Simulation summary

| Compound | Space group | System | Theory | Remark | Result |
|---|---|---|---|---|---|
| HgZn3Se2Te2 | R3m | +1% uniaxial strain along [1-100] | MACE-MPA-0 (machine-learned potential) | without LO-TO splitting | highest optical phonon frequency at Γ 202 cm-1 |
| aluminum niobate (AlNbO4) | Pnc2, no. 30 | +1.6% uniaxial strain along [100] | hybrid DFT (HSE06) | without LO-TO splitting | highest optical phonon frequency at Γ 892 cm-1 |
| Y2Ni6B (yttrium nickel boride) | Fm-3m, no. 225 | - | hybrid DFT (HSE06) | - | calculated electronic band gap 0.0 eV |
| Al3As4Bi2Ga2In | Cm, no. 8 | - | DFT (r2SCAN) | - | volume per atom 27 A^3/atom |
| Be-Nb-Os-Ga compound BeNbOsGa | F-43m, no. 216 | - | DFT (r2SCAN) | - | lowest ω_opt(Γ) (< 0 if imaginary) 166.0 cm-1 |
| Ga2PSb | C2/m, no. 12 | - | DFT (PBEsol) | - | ΔHf 0.0 eV atom⁻¹ |
| Li-Mg-Pt-Sn compound LiMgPtSn | F-43m, no. 216 | - | DFT-LDA | - | N(E) within ~0.2 eV of EF 0.264 states/eV per atom; avg. Fermi velocity vF 9.881 10⁵ m/s |
| Cd2Mg4S3Te3 | P1, no. 1 | - | r2SCAN+D3(BJ)-ATM | - | hole effective mass mh* harmonically averaged over directions 0.572 m_0 |
| Na2TiWN4 | I-4 | - | DFT-LDA | - | calculated electronic band gap 2.5 eV |
| Hf2GaC (hafnium gallium carbide) | P6_3/mmc, no. 194 | - | MACE-MPA-0 (machine-learned potential) | - | bulk modulus B0 127 GPa |
| W3Ir | Pm-3n | - | DFT-LDA | without LO-TO splitting | highest optical phonon frequency at Γ 264 cm-1 |
| Sc2GaZr3N6 (scandium gallium zirconium nitride) | C2/m, no. 12 | - | vdW-DF3-opt2 | - | N(E) within ~0.4 eV of EF 0.255 states/eV per atom; ΔH_mix relative to ScZrN2 (P4/mmm) and GaZrN2 (P4/mmm) 24.49 meV per atom |
| Pd-Pt-Cu compound PdPt5Cu2 | I4/mmm, no. 139 | - | r2SCAN+SOC | - | volume per atom 14 A^3/atom |
| InSSb | C2/m, no. 12 | - | GW (G₀W₀@PBEsol) | - | calculated electronic band gap 1.4 eV |
| PtS3SeV | P3m1, no. 156 | - | rVV10 | without LO-TO splitting | highest optical phonon frequency at Γ 327 cm-1 |
| Mg-Ni-Al compound MgNi2Al | P4/mmm, no. 123 | +2.25% uniaxial strain along [110] | DFT (r2SCAN) | - | cell parameter a 2.920 angstrom; length of lattice vector c 6.031 angstrom; ρ 5.447 g/cc; mean nearest-neighbour (NN) spacing 2.497 angstrom; shortest Mg–neighbor distance in the first coordination shell 2.640 angstrom; longest Mg bond length in the first coordination shell 3.016 angstrom |